nitrogen on the oxygen site with added hydrogen near the interface of a-Al2O3 on a-InGaZnO4, at a depth of 2.7 Å in amorphous Al2O3 from interface 1
functional: HISS
remark: one site in one model; includes a wider rearrangement of the stack; the passivant doesn't stay bonded at the defect; not checked against measurements
binding energy with respect to atomic H (positive = exothermic binding), q = +3 → +3: 3.74 eV
binding energy with respect to atomic H (positive = exothermic binding), q = +2 → +2: 3.14 eV

V_N–H complex near the Si3N4/polar GaN interface, depth 1.5 Å in a-Si3N4 from interface 1 with the Ga face (0001) of GaN
functional: r2SCAN
remark: one site in one model; the defect moves or rebonds away from this site; the passivant doesn't stay bonded at the defect; not checked against measurements
binding energy with respect to atomic H (positive = exothermic binding), q = +1 → +1: 2.30 eV
binding energy with respect to atomic H (positive = exothermic binding), q = 0 → 0: 3.89 eV
binding energy relative to an isolated H atom (positive if bound) with the Fermi level at the valence band maximum of GaN: 3.88 eV
energy gain on capture of a neutral H atom from vacuum (Fermi level at the centre of the GaN gap, positive if exothermic): 3.16 eV
H binding energy Eb (free-atom reference, positive if bound, EF at the GaN CBM): 2.95 eV

hafnium on the zinc site with added hydrogen near the interface of a-Al2O3 on a-InGaZn4O7, at a depth of 2.3 Å in amorphous InGaZn4O7 from interface 1
functional: r2SCAN
remark: one site in one model; its depth differs with its charge; not checked against measurements
hydrogen binding energy (positive when bound, relative to the free atom) for EF at the top of the valence band of amorphous InGaZn4O7: 3.82 eV
hydrogen binding energy (positive when bound, relative to the free atom) for a midgap Fermi level in amorphous InGaZn4O7: 3.16 eV
Eb(H) at EF = EC of a-InGaZn4O7 (vs. free H atom, Eb > 0 means bound): 2.50 eV

O-vacancy–H complex near the interface of Hf0.5Zr0.5O2 on SiO2 on Si(001), 0.1 Å into the amorphous SiO2 from interface 2, the first interface of SiO2 with Hf0.5Zr0.5O2
functional: HSE06
remark: one site in one model; the passivant doesn't stay bonded at the defect; its depth differs with its charge; not checked against measurements
binding energy with respect to atomic H (positive = exothermic binding), q = +2 → +2: 1.03 eV

an O vacancy with added H near the interface of orthorhombic Hf0.5Zr0.5O2(100) on amorphous SiO2, 5.7 Å into the amorphous SiO2 from interface 1
functional: HISS
remark: one site in one model; includes a wider rearrangement of the stack; the passivant doesn't stay bonded at the defect; its depth differs with its charge; not checked against measurements
binding energy with respect to atomic H (positive = exothermic binding), q = +2 → +2: 0.72 eV

C on Si's site with added H near the interface of nitrided SiO2 on 4H-SiC(11-20), 0.9 Å into the 4H-SiC from interface 1
functional: HISS
remark: one site in one model; not checked against measurements
binding energy with respect to atomic H (positive = exothermic binding), q = -1 → -1: 3.82 eV
binding energy with respect to free atomic hydrogen for a Fermi level at the 4H-SiC conduction-band edge (positive means favourable): 3.82 eV

Ga vacancy with added H near the interface of amorphous HfO2 on amorphous InGaZnO4, at a depth of 1.0 Å in amorphous InGaZnO4 from interface 1
functional: HISS
remark: one site in one model; includes a wider rearrangement of the stack; an unsure charge correction; not checked against measurements
binding energy with respect to atomic H (positive = exothermic binding), q = +3 → +3: 4.93 eV
binding energy with respect to atomic H (positive = exothermic binding), q = +2 → +2: 4.59 eV

near-interfacial V_O defect with one H atom added, a-Al2O3 on a-SiO2, at a depth of 2.1 Å in amorphous Al2O3 from interface 1
functional: HISS
remark: one site in one model; an unsure charge correction; a lower structure may be missing; the passivant doesn't stay bonded at the defect; its depth differs with its charge; not checked against measurements
binding energy with respect to atomic H (positive = exothermic binding), q = +2 → +2: 0.22 eV
hydrogen binding energy (positive when bound, relative to the free atom) for EF at the top of the valence band of amorphous Al2O3: 4.58 eV

F on N's site with added H near the interface of SiO2 on the polar faces of GaN, 3.2 Å into the GaN from interface 1, the Ga face, (0001), of GaN against SiO2
functional: HISS
remark: one site in one model; an unsure charge correction; its depth differs with its charge; not checked against measurements
binding energy relative to an isolated H atom (positive if bound) with the Fermi level at the valence band maximum of GaN: 3.61 eV

N_Si–H complex near the SiO2/Si(001) interface (model 3), at a depth of 0.8 Å in amorphous SiO2 from interface 1
functional: HSE06
remark: one site in one model; includes a wider rearrangement of the stack; its rebonding leaves an atom further out short of a bond; the passivant doesn't stay bonded at the defect; its depth differs with its charge; not checked against measurements
binding energy with respect to atomic H (positive = exothermic binding), q = +1 → +1: 1.09 eV

P on Si's site with added H near the interface of pseudomorphic Si0.5Ge0.5 on Si(001), 3.4 Å deep in Si, measured from interface 1
functional: r2SCAN
remark: one site in one model; the passivant doesn't stay bonded at the defect; its depth differs with its charge; not checked against measurements
binding energy relative to an isolated H atom (positive if bound) with the Fermi level at the valence band maximum of Si0.5Ge0.5: 1.21 eV
energy gain on capture of a neutral H atom from vacuum (Fermi level at the centre of the Si0.5Ge0.5 gap, positive if exothermic): 1.42 eV
H binding energy Eb (free-atom reference, positive if bound, EF at the Si0.5Ge0.5 CBM): 1.62 eV